Within r2SCAN, Os4Be2Si3 (I4mm) is found to have a crystal density of 13.50 g/cc, an atomization energy per atom of 6.37 eV atom⁻¹ and an electronic DOS g(EF) of 0.36 per eV per atom.

(H2O2)(Br2) (P21/c) was studied in HSE06, where its calculated Eg^dir equals 3.62 eV.

EuPdSb (Pnma) was studied in r2SCAN, where its crystal density equals 8.85 g/cc, its atomization energy per atom equals 4.01 eV atom⁻¹ and its electronic DOS g(EF) equals 0.82 per eV per atom.

La2Mn2GaGe3 (I-4m2) was studied in PBE, where its ΔHf equals -0.56 eV atom⁻¹.

Within r2SCAN+rVV10, OsRhSb5Se (P1) is found to have a net magnetic moment μ of 0.00 μ_B/atom.

Measurements on PbO (tetragonal, P4/nmm) find a density of 9.355 g/cm³. PbO (Cmce) was studied in rev-vdW-DF2, where its crystal density equals 8.26 g/cc and its E_hull (compound itself excluded from the hull) equals 29 meV/atom.

Within r2SCAN, VOs (Pm-3m) (no spin) is found to have a crystal density of 14.80 g/cc, an atomization energy per atom of 6.70 eV atom⁻¹ and an electronic DOS g(EF) of 1.325 per eV per atom.

BiCdO2Br (Cmcm) was studied in vdW-DF3-opt2, where its ΔHf equals -1.18 eV atom⁻¹.

MnCo3 (Pmmn) was studied in r2SCAN, where its volume per atom equals 11.6 Å3/atom.

Within r2SCAN, NiMnI2 (R3m) (remark: the magnetic order is undecided) is found to have a maximum local magnetic moment of 4.14 μ_B, a Js of 0.00 T and an energy of the lowest non-ferromagnetic order relative to the ferromagnetic state of 0.0 meV per magnetic atom.

Within r2SCAN, Ba3NiS5 (I4/mcm) is found to have a net magnetic moment μ of 0.22 μ_B/atom.

Experiment gives SrTiO3 (perovskite, Pm-3m) a formation enthalpy of -397 kcal/mol (298 K). antiferrodistortive SrTiO3 was studied in r2SCAN, where its ΔHf equals -3.45 eV atom⁻¹.

Within r2SCAN, LaNiGe3 (I4mm) is found to have a volume per atom of 18.8 Å3/atom.

Within r2SCAN+U+rVV10, Ca4FeO5 (R-3m) is found to have a ΔHf of -2.91 eV atom⁻¹.

BiCrS3 (Pnma) was studied in r2SCAN, where its crystal density equals 5.63 g/cc, its E_hull (compound itself excluded from the hull) equals -1 meV/atom and its atomization energy per atom equals 3.66 eV atom⁻¹.

Within r2SCAN linear response, mean field, MgNi2WN4 (I4/mmm) is found to have a linear-response MFA antiferromagnetic transition temperature T_N of 766 K.

Within r2SCAN+U, NaFeO3 (R-3) is found to have a ΔHf of -1.36 eV atom⁻¹.

Within r2SCAN+rVV10, TiPtSi (F-43m) is found to have a ΔHf of -1.04 eV atom⁻¹.

Within HSE06, ErMgF5 (Immm) (remark: 4f levels left out) is found to have a calculated Eg^dir of 9.86 eV.

Within LDA, Th6ScNi3 (P63mc) is found to have a crystal density of 11.42 g/cc and an electronic DOS g(EF) of 1.09 per eV per atom.

Within HSE06, GaI2Br (P21/c) is found to have a calculated Eg^dir of 3.73 eV.

Within HSE06, Pb2ZnWO6 (Pmn21) is found to have a calculated Eg^dir of 3.60 eV.

Within r2SCAN+U+rVV10, VF4 (Fdd2) is found to have a net magnetic moment μ of 0.00 μ_B/atom.

Within r2SCAN, Cs2Li4Te2Se (I4/mmm) is found to have a ΔHf of -1.26 eV atom⁻¹.